Simulation summary

Task: estimate the r2SCAN, from the optical spectrum result for Hf₂RhTa₂ (I4/mmm).
Answer: plasma frequency of the Drude term 4.80 eV

Task: estimate the r2SCAN+rVV10, from the optical spectrum result for CaNi₃ (R3̄m).
Answer: plasma frequency of the Drude term 3.16 eV

Q: What does PBEsol, from the optical spectrum give for LiSr₃Tl (Cmcm) (wavelength: 555, thickness: 200)?
A: The plasma frequency of the Drude term is 2.31 eV.

Task: estimate the r2SCAN, from the optical spectrum result for La₃N₆Ta₂ (I4/mmm).
Answer: plasma frequency of the Drude term 2.84 eV

Task: estimate the r2SCAN, from the optical spectrum result for Co₂NV₄ (Fd3̄m).
Answer: plasma frequency of the Drude term 2.11 eV

Task: estimate the r2SCAN, from the optical spectrum result for Sc2Te (Pnma).
Answer: plasma frequency of the Drude term 1.50 eV

Task: estimate the r2SCAN, from the optical spectrum result for Hf2Sn (Pnma).
Answer: plasma frequency of the Drude term 2.24 eV

Q: What does r2SCAN, from the optical spectrum give for BaNb₄O₆ (P4/mmm)?
A: The plasma frequency of the Drude term is 3.29 eV.

Task: estimate the r2SCAN, from the optical spectrum result for Rb3Cd4 (Cmcm).
Answer: plasma frequency of the Drude term 2.82 eV

Task: estimate the r2SCAN, from the optical spectrum result for Cu₇Hf₆Zn₁₆ (Fm3̄m).
Answer: plasma frequency of the Drude term 2.56 eV

Task: estimate the r2SCAN, from the optical spectrum result for TaW₇ (P4/mmm).
Answer: plasma frequency of the Drude term 6.35 eV

Task: estimate the r2SCAN, from the optical spectrum result for Ca₂Ga₃Zn (Cm).
Answer: plasma frequency of the Drude term 3.80 eV